DFT results

[HSE06 hybrid DFT] β-CuCNS (R3m): average electron effective mass = 0.51 m₀
[SOGGA] CuAuCs2Te2 (C2/m): average electron effective mass = 0.33 m₀
[GLLB-SC] zinc-blende GeC (F-43m): average electron effective mass = 0.33 m₀
[DFT (PBEsol)] CsAuCl4 (C2/c) (remark: doubtful): average electron effective mass = 7.21 m₀
[LAK] Cd2SiGeN4 (I-4), 1 + 1 superlattice: average electron effective mass = 0.23 m₀
[DFT-LDA] PbSnSb2O4Cl2 (Amm2): average electron effective mass = 0.31 m₀
[r2SCAN+D3(BJ)] AuAgP2O4 (Pm), superlattice with 1/1 periodicity: average electron effective mass = 0.78 m₀
[TPSS] LiTaO2 (P63/mmc) (remark: doubtful): average electron effective mass = 1.41 m₀
[GLLB-SC] BiMg2Ba2SbH2 (P2_1/m), superlattice with 2/2 periodicity (remark: doubtful): average electron effective mass = 0.43 m₀
[r2SCAN meta-GGA] BiHgSrNa (F-43m): average electron effective mass = 0.20 m₀
[DFT (PBEsol)] ordered Sn0.25Si0.75 (I-42d): average electron effective mass = 0.25 m₀
[GLLB-SC] SiGeSe2S2 (P1), 1 + 1 superlattice: average electron effective mass = 1.27 m₀
[LAK] PbZrO3 (Amm2): average electron effective mass = 0.36 m₀
[r2SCAN meta-GGA] MgBaPH (P3m1): average electron effective mass = 0.43 m₀
[DFT (PBEsol)] ZnCd5SeSTe4 (P3m1), 1 + 1 superlattice (remark: doubtful: the gap is so narrow that the bands may be inverted): average electron effective mass = 0.05 m₀
[DFT (PBEsol)] Mg2Hg4S4TeSe (Cm) (remark: doubtful: the gap is so narrow that the bands may be inverted): average electron effective mass = 0.05 m₀
[SG4] TiO2 (I41/amd): average electron effective mass = 0.94 m₀ [expt.: TiO2 (anatase, I41/amd): electron mass = 1 m_e (smallest effective mass, slightly oxygen-deficient)]
[DFT (PBEsol)] Pt3Rb2Se2S2 (Cmmm), superlattice with 2/2 periodicity: average electron effective mass = 0.76 m₀
[mBJ] AuAgSr2Ba2O4F2 (Cm), superlattice with 2/2 periodicity (remark: doubtful): average electron effective mass = 1.02 m₀
[HSE06 hybrid DFT] K6OS2 (P-3m1): average electron effective mass = 0.36 m₀
[DFT (PBEsol)] Pb2CaTe3 (Immm): average electron effective mass = 0.15 m₀
[DFT (PBEsol)] VNbKCsN4 (Pmm2), superlattice with 2/2 periodicity: average electron effective mass = 0.30 m₀
[SOGGA] Al2Te3 (I4_1md): average electron effective mass = 0.35 m₀
[mTASK] Au2Cs2TeSe (C2/m), superlattice with 2/2 periodicity: average electron effective mass = 0.71 m₀
[DFT (PBEsol)] FrCsPtH2 (P4/mmm), 2 + 2 superlattice: average electron effective mass = 0.44 m₀
[HLE17] CdCu2GeSe2S2 (Fmm2), superlattice with 1/1 periodicity: average electron effective mass = 0.16 m₀
[DFT (PBEsol)] rutile-type ZrO2 (remark: doubtful): average electron effective mass = 0.78 m₀
[r2SCAN meta-GGA] SnAu2Ag2GeO4 (P-1), superlattice with 2/2 periodicity: average electron effective mass = 0.59 m₀
[r2SCAN meta-GGA] LiBC (P6_3/mmc): average electron effective mass = 0.20 m₀
[AM05] Ga2Se2Te (I4_1md) (remark: doubtful): average electron effective mass = 0.39 m₀
[DFT (PBEsol)] TlRbLi2TeSe (Pm), 4 + 4 superlattice: average electron effective mass = 0.48 m₀
[r2SCAN meta-GGA] ZnSiSbAs (I2_12_12_1), superlattice with 1/1 periodicity: average electron effective mass = 0.09 m₀